First-principles data

We ran HISS on a near-interface oxygen vacancy in the a-Al₂O₃/SnO(001) stack (7.6 Å into the SnO from interface 1, total charge 0, reaction: the O vacancy + H2 → 2 H on its cations) (remark: one path at one site in one model; not checked against measurements) and found that its energy of the initial state relative to the neutral site alone and H2 in the gas is 1.21 eV, its energy of the transition state relative to the neutral site alone and H2 in the gas is 1.63 eV and its energy of the final state relative to the neutral site alone and H2 in the gas is 0.50 eV.

When a Ga atom (bonded to 6 O; to 5 O without the defect; 3.78 Å from the defect) at an O vacancy (charge +2; the missing O was bonded to 3 Ga; nearest metals Ga at 1.9 Å, Ga at 2.4 Å, Ga at 2.7 Å, Ga at 3.0 Å and Ga at 3.2 Å) in Ga₂O₃ in the amorphous phase is calculated with r2SCAN (remark: not checked against measurements; a learned potential made the glass; without the cell's charged background, about 0.2 eV higher per unit of positive charge; with the core hole its sign may differ), the initial-state Ga 1s binding-energy shift (relative to its element's mean in the defect-free film) is 0.38 eV and the initial-state Ga 1s binding-energy shift (relative to the same atom without the defect) is 0.02 eV.

We ran optB88-vdW//rev-vdW-DF2 on the reaction Co(iPr-dad)2* → Co(CH3CH(CH3)NCHCNCH(CH3)CH3)(iPr-dad)* + H* on Co/Si-terminated CoSi(100) precovered with 10.2 H per nm² (1.56 nm² cell, iPr-dad: 1,4-diisopropyl-1,4-diazabutadiene) (remark: the same calculation in rev-vdW-DF2 missed its lab check on clean surfaces' barriers; it binds differently on the clean surface) and found that its energy of the transition state less that on the clean surface, both relative to the gas is 1.55 eV.

We ran rev-vdW-DF2//r2SCAN+rVV10 on the etch step (*NH)2(*O)Si(OH) + HCl(g) → (*NH)2(*O)SiCl + H2O(g) (HCl replacing OH) on amorphous Si₂N₂O surface with 1.7 NH₂/nm², 3.4 OH/nm² and 3.4 NH/nm² (1.18 nm² slab cell, reaction at the Si with starting bonds of 1.62 and 1.66 Å to O and 1.70 and 1.73 Å to N, of which the 1.62 Å one is cleaved) (remark: not checked against measurements; its edge-sharing tetrahedra may be unusually reactive; one patch of a glass that a learned potential made; one site of one small amorphous model; the surface is metastable, as it has a lower form) and found that its reaction energy (from the separated reactants to the separated products) is 0.19 eV, its reaction energy (from the separated reactants to the adsorbed products, before desorption) is -0.22 eV and its desorption energy of the gaseous product is 0.41 eV.

We ran ωB97M-V/SMD//B3LYP-D4 on the aqueous cleavage of the Si-C bond of Si(OH)2-CH2 in the ring Si(OH)2CH2(SiH2CH2)2 (a cluster model of SiC or SiCO) by HF2⁻ (explicit solvation by 3 further H2O, 1 mol dm⁻³ etchant, by an associative mechanism) (remark: this method missed its lab check) and found that its gas-phase electronic part of the Gibbs energy barrier at 25 °C is -36.9 kJ/mol, its continuum solvation part of the Gibbs energy barrier at 25 °C is 124.9 kJ/mol, its zero-point part of the Gibbs energy barrier at 25 °C is 8.3 kJ/mol, its thermal enthalpy part of the Gibbs energy barrier at 25 °C is -2.4 kJ/mol and its entropic (-TΔS) part of the Gibbs energy barrier at 25 °C is 59.1 kJ/mol.

When gaseous LaEt2(OH) (name: diethyl(hydroxo)lanthanum) is calculated with ωB97M-V//ωB97X-D3(BJ) (remark: not checked against measurements), the vertical ionization energy is 7.59 eV, the adiabatic ionization energy (the cation is rearranged) is 6.57 eV, the adiabatic electron affinity is 0.21 eV and the anion vertical detachment energy is 0.44 eV.

We ran DD-PBE0 on Si substituting for Hf at the (-111) twin boundary in monoclinic HfO2 (charge 0, one solute atom per 1.32 nm²) (remark: not checked against measurements) and found that its Rice-Wang change in the work of separation per solute atom (negative if embrittling) (solute at its most stable site on either fracture surface) is 0.08 eV.

We ran PBEsol on the band of the skeletal bend at N bonded to two C and Mo (mixed with the skeletal bend at Mo bonded to three N and O; torsion of CH3 bonded to N; one mode per cell) at the reacting site after the step O-H* + Mo(NMe2)4 → O-Mo(NMe2)3* + HNMe2 on α-cristobalite SiO2(101) with 4.9 single silanols per nm² (1.6 nm² cell) (remark: not checked against measurements; the product may have lower forms; less sure, as it couples to atoms that were held) and found that its infrared intensity (per cell, field normal to the surface) is 2.6 km/mol.

When an O atom (bonded to 3 Ga; to 2 Ga without the defect; 3.92 Å from the defect) at interstitial H (charge -1; as a hydroxyl; nearest metals Ga at 2.2 Å, Ga at 2.3 Å, Ga at 2.3 Å, Ga at 2.6 Å and Ga at 2.7 Å) in amorphous In-Ga oxide (In:Ga = 1:5) is calculated with HSE06 on r2SCAN geometries (remark: such values missed their lab check; a learned potential made the glass; metals trap two of the electrons, and in HSE06 such forms are almost never as stable as charge +1; includes a lasting rearrangement of the glass), the quadrupole coupling C_Q of ¹⁷O is 5.85 MHz.

When the removal of one surface atom as GeCl2(g) on germanium (110) surface, fully hydrogen-terminated with one H per top Ge atom, after adsorbing 2.2 HCl per nm² (1.36 nm² slab cell) is calculated with RPBE//r2SCAN+rVV10 (remark: not checked against measurements; a rebuilt layer, which a real surface needn't reach; an upper bound), the removal energy (at the easiest site found, with any ligands taken from the surface) is 1.69 eV.

When a nickel interstitial (Niᵢ) in N5 Ta4 [I4/m] is calculated with PBEsol on r2SCAN geometries (remark: not checked against measurements), the solution energy (against bulk Ni) is 1.86 eV.

We ran PBEsol on rescaled r2SCAN geometries on one S atom captured by the Mo monovacancy in molybdenum mononitride [Pnma] (V_Mo-trapped S, 5 Mo/4 N coordination, host N relaxed away from lattice sites, V_Mo formation counted, S delivered by H₂S with H₂ evolved, pure Mo reference) (remark: not checked against measurements; the defect's cell may have distorted, which slightly raises its energy) and found that its solution energy (without zero-point energy) is 4.35 eV and its solution energy (with zero-point energy from r2SCAN) is 4.29 eV.